According to the study of doping limits (r2SCAN, against HSE06's band edges), chalcopyrite MgSiP<sub>2</sub> has an n-type doping limit below the conduction band minimum of -0.44 eV and a p-type pinning energy relative to the VBM of 0.30 eV.